DFT results

surface reaction BH3(ads) + Cl(ads) → BH2(ads) + HCl(ads) on Mo(110) bearing 5.3 preadsorbed Cl per nm², surface cell area 1.12 nm²; harmonic transition-state theory on rev-vdW-DF2 (remark: this method missed its lab check on clean surfaces' barriers; the layer rearranges into a higher form than its reference, and a lower one may exist; an adsorbed state may be short-lived); lg(k_rev/s⁻¹) at 300 °C, site-normalised, unit coverages: 9.8
titanium(III) nitride [Fm-3m, #225], substitutional Ta on the Ti site at the coherent (111) twin boundary with the mirror plane on the cation layer; PBEsol on r²SCAN geometries (remark: not checked against measurements); ΔE_seg (site adjacent to the fault plane, nearest position, negative = segregation favored): -0.491 eV
diamond-structure Si (Fd-3m) in which Ge replaces 0.463% of the atoms (N_Ge = 2.3×10²⁰ cm⁻³), periodic dopants in the neutral charge state, lattice vectors of the r2SCAN-relaxed undoped host, spin-orbit effects omitted; DFT-r2SCAN (remark: not checked against measurements; the relaxation didn't fully converge); electron–dopant scattering potential (rms matrix element × cell volume) for states 0.39 Å⁻¹ apart and 0.00 eV from the band edge: 11 eV Å³
calcium-doped wurtzite ZnO (8.33% of cation sites), (0001) film, +2% epitaxial strain, one Zn44Ca4O48 SQS supercell; DFT-PBEsol (remark: not checked against measurements); unit-cell parameter a: 3.338 Å; lattice constant c: 5.102 Å
monoclinic hafnium dioxide [P21/c, #14], hydrogen interstitial defect next to an oxygen interstitial, charge +1, on the O site with 3 Hf at 2.04 to 2.14 Å, atom: O with 1 H at 0.98 Å, 3 Hf at 2.19 to 2.30 Å and 2 O at 2.51 to 2.53 Å, 1.0 Å from the defect; DFT-r2SCAN; ground-state Bader charge of O: -1.33 e; change in O Bader charge relative to the perfect crystal: -0.04 e
a-In-Ga-Zn-O (In:Ga:Zn = 1:4:1) containing an H_i defect, model 1 (174 atoms/cell); HSE06 (relaxed in HSE06) + transition-state theory with r²SCAN prefactors (remark: a learned potential made the glass; the activation energy is too high, to judge by measurements); Arrhenius activation energy of the defect diffusivity (q = +1, 100–400 °C): 1.16 eV; Arrhenius pre-exponential of the diffusivity as log10(D0 in cm²/s), q = +1, T = 100–400 °C: -1.8
Ru [P63/mmc], solute In on the (0001) surface, unreconstructed, with the A step (close-packed, with a square microfacet), on the vicinal (01-19) surface with terraces 10.5 Å wide on average, between A and B steps in turn, one In per 8.1 Å of step, with In in place of a step-edge Ru atom; DFT-PBEsol; height relative to the unrelaxed step edge: 0.28 Å; lateral distance from the unrelaxed step edge (positive towards the lower terrace): 0.08 Å; minimum In-Ru distance: 2.78 Å
α-cristobalite SiO2(101) with 4.9 single silanols per nm², Si atom (bonded to 2 H, and to O of the surface) of intact adsorbed SiH2, coverage 0.61 per nm²; PBEsol ΔSCF on r²SCAN+rVV10 geometries (remark: not checked against measurements; at best metastable, as a reacted form is lower); ΔBE(Si 2p3/2) vs. gas-phase SiH2 (reference Si bonded to 2 H): -2.30 eV